Computed values

TmNi2SbO6 [R3] by r2SCAN+U => hole effective mass in the ab plane 7.9 m₀, effective mass of holes in the c direction 5.4 m₀
BaCaBiI [#166] by r2SCAN+rVV10 => hole effective mass in the ab plane 6.0 m₀, effective mass of holes in the c direction 4.5 m₀